First-principles data

FeRh₄ZnIn₂ (space group P4/mmm, no. 123)
functional: DFT (r2SCAN)
density of states within about 0.4 eV of the Fermi level: 0.291 states/eV per atom
spin polarisation near the Fermi level: -24.43 %
largest spin moment on one atom: 3.500 μB

ordered W₁.₅Mo₁.₅Al (space group R32, no. 155), neutral Al on the Mo site, 32-atom cell, μi = μi(pure element)
functional: DFT (r2SCAN)
defect formation energy: 1.03 eV

Ba₄P₂O(110) slab (space group Cmce, no. 64), 6.5-Å-thick slab
functional: vdW-DF-C09
ionization energy: 1.73 eV

CoPt₆Ni₅ (space group P4/mmm, no. 123), neutral Pt on the Ni site (site 2 of 3), 48-atom cell, μi = μi(pure element)
functional: DFT (r2SCAN)
defect formation energy: 0.29 eV

Ba₈Ir₄Cu₃Au (space group R3m, no. 160)
functional: DFT-PBEsol
density of states within about 0.4 eV of the Fermi level: 0.667 states/eV per atom
energy of mixing from Ba2IrCu and Ba2IrAu in the R3m structure: 0.971 meV/atom

HfRhP (space group P31m, no. 157)
functional: DFT (LDA)
density of states within about 0.4 eV of the Fermi level: 0.479 states/eV per atom

V6WSi (space group Pm-3), Hf substituting for V, 1 in 24
functional: mBEEF
density of states within about 0.4 eV of the Fermi level: 0.940 states/eV per atom

La4Ni8AgAuSb6 (space group I-42m)
functional: DFT-PBEsol
density of states within about 0.4 eV of the Fermi level: 0.574 states/eV per atom
energy of mixing from La2Ni4AuSb3 and La2Ni4AgSb3 in the P-4m2 structure: -0.514 meV/atom

CdP2 (space group Pna21), Tl substituting for Cd, 1 in 8
functional: DFT (LDA)
remark: doubtful: it includes the strain energy of another functional's geometry
substitution energy: 1.28 eV

AgCu₂GaS₄ (space group I4̄2m, no. 121)
functional: hybrid DFT (HSE06)
density of states within about 0.4 eV of the Fermi level: 0.509 states/eV per atom

LaPtAl(001) slab (space group Pnma, no. 62), 15.6-Å-thick slab
functional: DFT-PBEsol
mean distance to the nearest neighbour: 2.691 Å
distance between the film's outermost nuclei: 14.65 Å
shortest distance between two atoms: 2.561 Å

PtPd₆Au₂ (space group C2/m, no. 12)
functional: DFT (LDA)
density of states within about 0.2 eV of the Fermi level: 1.601 states/eV per atom

Ga₂AlN₂P (space group P6₃mc, no. 186), Sb substituting for P, substitution level 1/6
functional: rMS-RPBEl
density of states within about 0.4 eV of the Fermi level: 0.072 states/eV per atom

BaMo₃Te₃(0001) slab (space group P6₃/m, no. 176), 4.6-Å-thick slab
functional: hybrid DFT (HSE06)
electron affinity: 3.40 eV

HfZrTaS₆ (space group P3m1, no. 156), Nb substituting for Ta, substitution level 1/4
functional: DFT (r2SCAN)
density of states within about 0.4 eV of the Fermi level: 0.267 states/eV per atom

TiMnIr₂Co₂Al₂ (space group P4̄m2, no. 115), neutral Co on the Ti site, supercell size: 32 atoms
functional: DFT (r2SCAN)
mean outward shift of the defect site's first shell of neighbours: -0.041 Å
largest shift of a host atom: 0.068 Å

RuNi5 (space group Pmmn), (010) surface, 7.5 Å film
functional: DFT (r2SCAN)
net moment: 0.94 μB/atom

WMo4Se10 (space group Cm)
functional: r2SCAN+SOC
calculated smallest direct gap: 1.437 eV
experiment: Mo0.8W0.2Se2 (alloy, P63/mmc): smallest direct gap = 1.55 eV (single crystal, 300 K, A exciton transition energy, exciton binding not added, piezoreflectance)

MgAu₇Al₂(110) slab (space group I4/mmm, no. 139), 8.5-Å-thick slab
functional: vdW-DF3-opt1
density of states within about 0.2 eV of the Fermi level: 0.286 states/eV per atom

Fe2Pd8Ag (space group C2/m), (100) surface, 6.6 Å film
functional: PBEsol+SOC
net moment: 0.84 μB/atom

GdPdBi, (110)-oriented film, about 12 Å thick, with cerium in place of the outermost gadolinium
functional: DFT-PBEsol
work function: 3.31 eV

Sn3Si6C (space group Imm2), (100) surface, 7.8 Å film
functional: MS-B86bl
density of states within about 0.2 eV of the Fermi level: 0.176 states/eV per atom

AuAg2 (space group I4/mmm), neutral Ag vacancy, 27-atom cell
functional: DFT-PBEsol
density of states within about 0.4 eV of the Fermi level: 0.247 states/eV per atom

ZrNb2MoS8 (space group Pmm2)
functional: r2SCAN+D3(BJ)
bulk modulus: 51 GPa